Simulation summary

r²SCAN+rVV10 gives I4/mmm RbAgO(110)/F-43m GaP(110) an interfacial work of separation of 0.369 J m⁻², a closest atomic contact across the interface of 2.83 Å and an interface dipole Δ of -1.76 eV.